First-principles data

With optB88-vdW//rev-vdW-DF2, we obtain for the CHNH* → CH* + NH* step on Al-terminated D0₂₃ ZrAl3(110) (remark: the same calculation in rev-vdW-DF2 missed its lab check) an activation energy from the adsorbed reactant of 0.72 eV.
With hybrid DFT (HSE06), we obtain for the P_{C}–P_{Si} complex in 4H-SiC (4H polytype, charge +1, spin 1/2, on the hexagonal site of C and the quasi-cubic site of Si, about Cs symmetry, nucleus: C with 1 P at 1.79 Å and 3 Si at 1.90 to 1.93 Å, 1.79 Å from the atom with the most spin, mean of 2 alike) (remark: this charge is never the stable one) a ¹³C hyperfine A-tensor eigenvalue closest to zero of 24.9 MHz, a principal ¹³C hyperfine coupling constant of intermediate magnitude of 25.2 MHz, a ¹³C hyperfine tensor eigenvalue with the largest absolute value of 31.1 MHz and a core-polarization correction to the ¹³C Fermi-contact hyperfine coupling of -0.32 MHz.
With DFT (r2SCAN), we obtain for sodium diffusing by the vacancy mechanism in IrAl (space group Pm-3m) (substitutional on the Ir site, paired with V_Ir) a Bader charge of Na in the lowest-energy configuration of 0.73 e, a Na magnetic moment in the lowest-energy configuration of 0 μ_B, a relaxation volume in the lowest-energy state of -1.4 Å³, a shortest Na-Al distance in the lowest-energy state of 2.61 Å and a shortest Na-Ir distance in the lowest-energy state of 2.98 Å.
Calculations on the C_{N}–O_{N} complex in Si2N2O (space group Cmc21) (charge +1, spin 1/2, about C1 symmetry, nucleus: N with 3 Si at 1.69 to 1.74 Å, 2.82 Å from the atom with the most spin) with DD-PBE0 on HSE06 geometries yield a ¹⁴N Fermi contact hyperfine constant of 7.53 MHz, a dipolar hyperfine coupling T of ¹⁴N (A∥ = A_iso + 2T) of 1.67 MHz, a C_Q(¹⁴N) of -2.19 MHz and a net spin within the atom's Voronoi cell of 0.030 electrons.
Calculations on polar orthorhombic (Pca21) ZrO2 with Y on 6.25% of the cation sites and Cl on 3.12% of the anion sites (relaxed lattice parameters and positions (zero stress), one Zr30Y2O62Cl2 SQS, no configurational averaging) with r2SCAN+rVV10 yield an average Born effective charge of Y of 3.99 e, an average Born effective charge of Zr of 5.35 e, an average Born effective charge of O of -2.68 e and an average Born effective charge of Cl of -1.19 e.
Calculations on single V atom on freestanding 1T-PtS2 monolayer with one S vacancy in the top S layer (relaxed adsorption geometry, approach from above, periodic sheet of 47 atoms) with HSE06+rVV10 on r2SCAN+rVV10 geometries yield an ε_HOMO relative to E_vac on the atom's side of -6.55 eV and an E_LUMO − E_vac (atom side) of -4.26 eV.
Calculations on the P-4m2 phase of GaAlAs2 in which tellurium substitutes for 6.25% of the arsenic atoms (1.4×10²¹ dopants per cm³) (atomically ordered alloy, neutral dopants on a regular lattice, r2SCAN cell of the dopant-free crystal) with DFT (r2SCAN) (remark: the same calculation in HSE06 missed its lab check) yield a SOC-induced change in the optical effective mass (undoped host, rigid-band approximation, same electron concentration) of 0.0 %.
Calculations on antipolar orthorhombic (Pbca) Hf0.5Zr0.5O2 with La on 6.25% of the cation sites, compensating vacancies on 1.56% of the O sites and uncompensated vacancies on 3.12% of the O sites (stress-free, one quasi-random Hf15Zr15La2O61 cell) with r2SCAN+rVV10 (remark: not checked against measurements) yield a min(a_pc, b_pc, c_pc) of 5.026 Å, a median of the three pseudocubic lattice parameters of 5.094 Å and a longest cell edge in the pseudocubic setting of 5.265 Å.
Calculations on the reaction cyclo[CH(CH3)CH2N(CH3)2SiO]* → SiOCH(CH2N(CH3)2)(CH3)* on Ni(111) with harmonic transition-state theory on optB88-vdW//rev-vdW-DF2 (remark: the same calculation in rev-vdW-DF2 missed its lab check on barriers; the surface itself rearranges; further bonds break past the saddle) yield a log10(k_f/s⁻¹) at 200 °C of -12.6, a log10(k_f/s⁻¹) at 300 °C of -8.2, a log10(k_f/s⁻¹) at 400 °C of -5.1 and a log10(k_rev/s⁻¹) at 300 °C of -5.9.
With PBEsol ΔSCF on r2SCAN+rVV10 geometries, we obtain for a Cl atom (in Cl2Hf; bonded to Hf) of the adsorbed product of the step O-H* + O-HfCl3* → (O)2HfCl2* + HCl (earlier: HfCl4 binds at O-H and loses Cl as HCl) on ZrO2(-111) (monoclinic, hydroxylated, bridging OH at 4.5 nm⁻²) (adsorbate coverage of 0.75 per nm²) (remark: not checked against measurements; the product may have lower forms) a Cl 2p3/2 binding energy shift relative to Cl bonded to Hf in gas-phase HfCl4 of -3.31 eV.
With r2SCAN-D4/SMD//B3LYP-D4, we obtain for the aqueous etch step in which acetic acid breaks the In-P bond of the InP model cluster In(OH)2(H2O)-PH2 (3 additional explicit H₂O, etchant at 1 mol L⁻¹, path starting with binding of the new group at the metal center) (remark: this method missed its lab check; the metal has fewer neighbors than in many solids, so may react far more easily than its film; the metal may hold too few waters; ωB97M-V's barriers on metals are below measured ones) a log10 of the reaction rate per bond in 1/s from the Eyring equation at 25 °C with 1 M etchant of -1.3.
With HSE06-D3(BJ)//r2SCAN+rVV10, we obtain for the etch step Br(g) → Br (on the site's own Si), with the surface's Si-Si parted (the first reaction of Br• near the Si-Si chain bond of (*Si)(*SiF)SiF2; once the site has reacted with 1 F2) on Si(110), with one F on each top Si atom (1.25 nm² cell) (remark: not checked against measurements; without the halogen atom's spin-orbit coupling) a ΔE from the separated reactants to the product of -1.66 eV.
Calculations on a C_{O} center in α-Al2O3 (total spin moment of 2 μB in the 0 charge state and 1 μB in the -1 charge state) with hybrid DFT (HSE06) (remark: such barriers missed their lab check, and real ones can be far lower) yield a classical barrier to electron trapping by the defect in charge state 0, from configuration-coordinate curves of 1.50 eV, a Marcus activation energy for electron capture by the defect in charge state 0 of 1.51 eV and an activation barrier for capture of a hole at charge -1, Marcus model of 0.93 eV.
With RPBE//r2SCAN+rVV10, we obtain for the reaction Ru(EtCp)2 → Ru(EtCp)* + EtCp* (dissociative adsorption) on Ru(0001) clean surface (surface cell area 1.01 nm²) (remark: r2SCAN+rVV10 missed its lab check on barriers; a higher saddle may lie on the way; crowded by its periodic images; the saddle covers only a later part of the step) an activation barrier relative to an intermediate of 0.43 eV, a TS energy vs. separated reactants of 1.21 eV and an overall energy barrier (largest rise from any state to a later one) of 1.21 eV.
Calculations on the gas-phase dissociative ionization e⁻ + CoCp(NCMe) → Co(NCMe)⁺ + Cp + 2 e⁻ (NCMe: acetonitrile) with PBE0-D3(BJ)//ωB97X-D3(BJ) (remark: not checked against measurements; a ground state's spin is unsure) yield a thermochemical onset at 0 K of 9.31 eV.
Calculations on the gas-phase reaction HfH(CH3O)3 + H2 → HfH2(CH3O)2 + CH3OH with ωB97M-V//ωB97X-D3(BJ) yield an Eckart κ(T) for the highest transition state at T = 100 °C of 1, an Eckart κ(T) for the highest transition state at T = 200 °C of 1, an Eckart κ(T) for the highest transition state at T = 300 °C of 1 and an Eckart κ(T) for the highest transition state at T = 400 °C of 1.
With r2SCAN+rVV10//rev-vdW-DF2, we obtain for the reaction Pt(CH3)3(Cp)* → Pt(CH2)(CH3)2(Cp)* + H* on Si-terminated PtSi(011) (axes b < a < c) precovered with 3.8 N(CH3)2 per nm² (1.58 nm² surface supercell) (remark: the same calculation in rev-vdW-DF2 missed its lab check on clean surfaces' barriers) an activation energy from the adsorbed reactant of 1.48 eV and an E_a,app (from the gas-phase reactant) of 0.88 eV.
With HSE06-D3(BJ)//r2SCAN+rVV10, we obtain for the reaction Zr* + 4 F* + 2 CH3CN(g) → Zr vacancy + ZrF4(CH3CN)2(g) at a top Zr atom (originally bonded to 6 F; already out on the surface, 6.4 Å from its lattice site) on fluorinated m-ZrO2(-111) with 18.0 F/nm² (on a reconstructed surface, cell area 1.33 nm²) (remark: not checked against measurements; the surface has many rebuilt forms, and lower ones may exist; the surface is metastable, as it has a lower form) an overall reaction energy per removed atom of 1.27 eV.
Calculations on the Al_Si point defect near the Si4O5N2/Si(001) interface (at a depth of 1.5 Å in amorphous Si4O5N2 from interface 2, with 1 N and 3 O nearest neighbors) with hybrid DFT (HSE06) (remark: one site in one model; shallow levels aren't counted) yield a single stable charge state over the full range of E_F in the Si gap of -1 e.
With hybrid DFT (HSE06), we obtain for Lu on Hf's site next to Nb on Hf's site in monoclinic HfO2 (space group P21/c) (charge -1, spin 1/2, about C1 symmetry, nucleus: O with 3 Hf at 2.11 to 2.27 Å and 1 Nb at 2.21 Å, 2.21 Å from the atom with the most spin) an oxygen-17 hyperfine interaction tensor eigenvalue closest to zero of 3.07 MHz, a ¹⁷O HFC principal value A_ii (second largest in magnitude) of 4.67 MHz, an oxygen-17 hyperfine interaction tensor eigenvalue farthest from zero of -5.95 MHz and a core-polarization contribution to the ¹⁷O isotropic hyperfine coupling constant of 1.21 MHz.
Calculations on a Zn atom (bonded to 4 O; 2.69 Å from the defect) at interstitial H (charge -1; as a hydroxyl; nearest metals Zn at 2.4 Å, Zn at 2.7 Å, In at 2.7 Å, In at 2.9 Å and In at 2.9 Å) in amorphous In-Ga-Zn-O (In:Ga:Zn = 3:1:1) with HSE06 on r2SCAN geometries (remark: such values missed their lab check; a learned potential made the glass; metals trap two of the electrons, and in HSE06 such forms are almost never as stable as charge +1; includes a lasting rearrangement of the glass) yield an electric quadrupole interaction constant C_Q(⁶⁷Zn) of -15.7 MHz.
With optB86b-vdW on r2SCAN geometries, we obtain for Cr migration by the vacancy mechanism in ScAl (space group Pm-3m) (on Al's site, paired with a vacancy of Al) (remark: not checked against measurements; the whole cell distorts, so it may depend on the cell's size; an upper bound; activation energies built on it missed their lab check) a barrier to long-range 3D migration of 2.55 eV and a highest saddle-point energy for solute jumps, relative to the most stable solute–vacancy pair of 1.60 eV.
With RPBE//rev-vdW-DF2, we obtain for CH3OH(a) → CH2OH(a) + H(a) on the Ir(211) surface with a preadsorbed fluorine density of 12.8 atoms/nm² (1.09 nm² surface supercell) an activation energy from the adsorbed reactant of 0.90 eV, an activation barrier for the back reaction starting from separately adsorbed products of 0.35 eV and a change in transition-state energy from the clean surface, with both energies relative to the gas of -0.42 eV.
Calculations on rutile-type TiO2 with 1 substitutional Y on the Ti sublattice and 1 interstitial Li per 16-formula-unit cell (most favorable arrangement found, P1 symmetry, no external stress) with r2SCAN+rVV10 (remark: not checked against measurements; the rutile cell can't hold a distortion that may lower it) yield a mean distance between titanium and its coordinating neighbours of 1.949 Å, a shortest Ti bond length of 1.814 Å, a Ti-site ECoN of 5.7, a maximum atomic displacement of Ti relative to its ideal position of 0.26 Å, a mean distance between yttrium and its coordinating neighbours of 2.195 Å and a shortest Y bond length of 2.152 Å.